Calculated properties

Crystal & Space group & Method & Bulk elastic modulus [GPa] \\
\hline
TaNi6Te2 & Cmmm & DFT (r2SCAN) & 116 \\
La3RhTe3 & I4_132, cubic & r2SCAN+rVV10 & 39 \\
Ti4Sb2Se3S8 & P3, trigonal & r2SCAN+rVV10 & 25 \\
LuZn8Co15S32 & R-3m & DFT (r2SCAN) & 112 \\